DFT results

Bi3 O2 S4 Sb1 in Cm, no. 8
functional: DFT (r2SCAN)
average distance from Bi to the nearest atom: 2.290 Å
average distance from Sb to the nearest atom: 2.022 Å